{"compound": "tetragonal SrZn2", "space_group": "I41/amd, no. 141", "method": "DFT (PBEsol)", "resistivity times mean free path, ρλ (along c) [10⁻¹⁶ Ω m²]": 14.69}
{"compound": "tetragonal Zr3In2Si", "space_group": "P4/mmm, no. 123", "method": "DFT (r2SCAN)", "resistivity times mean free path, ρλ (along c) [10⁻¹⁶ Ω m²]": 65.18}
{"compound": "Sc3Rh2", "space_group": "P-3m1", "system": "on the lattice of Sc3Pt2", "method": "DFT (PBEsol)", "resistivity times mean free path, ρλ (along c) [10⁻¹⁶ Ω m²]": 10.16}
{"compound": "tetragonal CaPdPtGa2", "space_group": "I-4m2, no. 119", "system": "in the CaPdCuGa2 lattice", "method": "DFT (r2SCAN)", "resistivity times mean free path, ρλ (along c) [10⁻¹⁶ Ω m²]": 14.05}
{"compound": "tetragonal LaIn2Al2", "space_group": "I4/mmm, no. 139", "method": "DFT (PBEsol)", "resistivity times mean free path, ρλ (along c) [10⁻¹⁶ Ω m²]": 11.75}
{"compound": "LaZnGe", "space_group": "P4/nmm", "method": "DFT (PBEsol)", "resistivity times mean free path, ρλ (along c) [10⁻¹⁶ Ω m²]": 27.62}
{"compound": "tetragonal ScTa2Ru3", "space_group": "P4/mmm, no. 123", "method": "DFT (r2SCAN)", "resistivity times mean free path, ρλ (along c) [10⁻¹⁶ Ω m²]": 38.69}
{"compound": "tetragonal Zr3MoCu2", "space_group": "P4/mmm, no. 123", "method": "DFT (r2SCAN)", "resistivity times mean free path, ρλ (along c) [10⁻¹⁶ Ω m²]": 14.17}